* the gas-phase dissociation InCl(NMe3)⁻ → In(NMe3)⁻ (as loosely held pieces) + Cl: ωB97M-V//ωB97X-D3(BJ) (remark: not checked against measurements) D(0 K) 4.74 eV
* the gas-phase dissociation AsMe2(OtBu)⁻ → AsMe(OtBu)⁻ + CH3: ωB97M-V//ωB97X-D3(BJ) (remark: not checked against measurements; the ion is at best metastable) D(0 K) 1.31 eV
* the gas-phase dissociation BH2(NiPr2)⁺ → BH(NiPr2) + H⁺: ωB97M-V//ωB97X-D3(BJ) (remark: not checked against measurements) D(0 K) 9.39 eV
* gas-phase dissociation Pt(CO)3(NMe3)⁺ → Pt(CO)2(NMe3)⁺ + CO: ωB97M-V//ωB97X-D3(BJ) (remark: not checked against measurements; far from the other functionals) D(0 K) 0.51 eV